DFT results

| formula | theory | remark | 0 K thermochemical threshold energy [eV] |
|---|---|---|---|
| gas-phase ion-pair formation e⁻ + SiCl2(NMe3) → SiCl2⁻ + NMe3⁺ + e⁻ | CCSD(T)//ωB97X-D3(BJ) | not checked against measurements | 7.87 |
| electron-induced loss of a singly charged chlorine cation from gas-phase SiCl2(PH3) leaving neutral SiCl(PH3) and 2 free electrons | ωB97M-V//ωB97X-D3(BJ) | not checked against measurements | 17.23 |